First-principles data

compound; space group; method; result
potassium mercury indium fluoride KHgInF6; P-31c; r²SCAN shifted to the HSE06 gap; "ordinary refractive index at 589 nm 1.50; RI at 589 nm (along c) 1.46"
Bi2AlS4I; C2/m; r²SCAN shifted to the HSE06 gap+SOC; "refractive index n for 589 nm light polarised at 26° to the c axis 3.33; nb(589 nm) 3.63; 589 nm refractive index along an indicatrix axis inclined at 53° to a 4.00"
potassium lead rhodium oxide K3PbRh3O8; R-3m; r²SCAN shifted to the HSE06 gap; "ordinary refractive index at 589 nm 2.81; RI at 589 nm (along c) 2.10"
descloizite (lead zinc vanadate hydroxide); -; r²SCAN shifted to the HSE06 gap; "refractive index along the a axis at 589 nm 2.19; nb(589 nm) 2.21; RI at 589 nm (along c) 2.25"
Co(SH)S; P21/m; r²SCAN+rVV10 shifted to the HSE06 gap; "refractive index n for 589 nm light polarised at 33° to the c axis 3.33; nb(589 nm) 3.71; 589 nm refractive index along an indicatrix axis inclined at 16° to a 4.02"
NiPdPuO6; P-31c; r²SCAN+U shifted to the HSE06 gap; "ordinary refractive index at 589 nm 4.25; RI at 589 nm (along c) 2.78"
thallium neodymium terbium selenide Tl2NdTbSe4; P2/m; r²SCAN+rVV10 shifted to the HSE06 gap; "nb(589 nm) 2.97; refractive index along the a axis at 589 nm 2.98; refractive index n for 589 nm light polarised normal to (001) 3.05"
ZnAlBS4; I-4; r²SCAN shifted to the HSE06 gap; "ordinary refractive index at 589 nm 2.35; RI at 589 nm (along c) 2.34"